DFT results

According to r2SCAN+rVV10, AgIn31Te16Se32 (space group P1) (no spin) has an E$_{form}$ of -0.54 eV atom⁻¹.
According to r2SCAN meta-GGA, the (01-12) surface of Sc5SbTe4 (space group R-3m) has a workfunction of 3.75 eV.
According to r2SCAN meta-GGA, a (011)-oriented surface of Al$_{3}$Pu$_{2}$Si$_{4}$ (space group Cmce) has a surface energy γ of 1.19 J/m^2.
At the the study of a defect (r2SCAN+rVV10, against HSE06's band edges, with one trapped carrier's self-interaction removed) level, a Na dopant on a Mg site in Mg$_{4}$TeSe$_{2}$S (space group P$\bar{4}$m2) shows an E$_{f}$(defect) at E$_{F}$ = (E$_{V}$ + E$_{C}$)/2 for the most favorable chemical potentials of 0.66 eV.
According to r2SCAN meta-GGA, a (100)-oriented surface of BaSe$_{3}$ (barium triselenide) (space group P$\bar{4}$2$_{1}$m) has a surface energy γ of 0.38 J/m^2.
According to r2SCAN meta-GGA, Co$_{2}$FeGe$_{3}$ (space group Pmma) has a magnetic moment of 0.00 μB/atom.
At the full matrix elements in PBEsol, on HSE06's bands level, MgGeAs$_{2}$ (magnesium germanium arsenide) (space group I$\bar{4}$2d) (carriers: electrons) shows a μ$_{e}$ from full e–ph matrix elements of 3700 cm²/(V s).
According to r2SCAN+U, TiMn$_{9}$Li$_{5}$O$_{20}$ (space group P$\bar{1}$) has a crystallographic density D$_{x}$ of 4.18 g cm⁻³ and a formation energy with respect to competing phases of 9 meV/atom.
According to r2SCAN meta-GGA, NaYSe$_{2}$O$_{8}$ (space group I$\bar{4}$) has a high-frequency relative permittivity of 3.24, a lowest optical phonon frequency at Γ of 142 cm-1 and a maximum phonon frequency ω$_{max}$ at Γ (with NAC) of 932 cm-1.
At the DFT (PBEsol) level, Hf$_{2}$ScSb (space group Cmcm) shows a volume per atom of 22.2 Å³ per atom.
At the r2SCAN meta-GGA level, a (130)-oriented surface of Hf$_{4}$CaN$_{6}$ (space group Cmcm) shows a VBM depth below vacuum of 3.93 eV.
According to DFT (PBEsol), Ga2Al4O9 (space group C2/m) has a bulk modulus of 184 GPa.
According to r2SCAN+rVV10, the (100) surface of MgIn2S4 (space group Fd-3m) has an electron affinity E$_{ea}$ calculated with a semilocal XC functional of 4.41 eV and an ionisation energy I at the semilocal level of 6.58 eV.
At the PBEsol-1/2 level, ilmenite-type magnesium metagermanate shows a direct–fundamental bandgap difference ΔE$_{g}$ (PBEsol-1/2) of 0.14 eV.
According to r2SCAN meta-GGA, Pt$_{4}$Ti$_{3}$Sb$_{4}$ (space group I$\bar{4}$2m) has a bulk modulus of 134 GPa.
At the r2SCAN meta-GGA level, ReHg$_{3}$Mg$_{8}$S$_{12}$ (space group P1) shows a shear modulus μ of 17 GPa and an elastic modulus of 48 GPa.
At the r2SCAN meta-GGA level, a (10$\bar{1}$0)-oriented surface of MoScSi (space group P$\bar{6}$2m) shows a workfunction of 3.60 eV.
According to DFT (PBEsol), MgB7 (space group Imma) has a bulk modulus of 189 GPa.
At the r2SCAN meta-GGA level, IrRu$_{3}$ (space group Fm$\bar{3}$m) shows a volume per atom of 14.6 Å³ per atom.
According to r2SCAN meta-GGA, a (10$\bar{1}$0)-oriented surface of ZnNi$_{15}$Si$_{24}$ (space group P3m1) (treated as non-magnetic) has a surface energy γ of 1.53 J/m^2.
According to RPBE, a (101)-oriented surface of HfCu$_{2}$Ca$_{2}$S$_{5}$ (space group C2/m) (remark: relaxed again to an a axis 9% longer than its try's) has a H adsorption energy (RPBE) of 0.35 eV.
According to r2SCAN meta-GGA, Nb$_{4}$ScC$_{4}$ (space group I4/m) has a volume per atom of 12.7 Å³ per atom.
At the the study of a defect (r2SCAN+rVV10, against HSE06's band edges) level, P on Te's site in HgBeTe2 (space group I-42d) shows an E$_{f}$(defect) at E$_{F}$ = (E$_{V}$ + E$_{C}$)/2 for the most favorable chemical potentials of 0.28 eV.
According to r2SCAN+rVV10, HgNa$_{2}$SiTe$_{4}$ (space group I$\bar{4}$) has an E$_{form}$ of -0.49 eV atom⁻¹.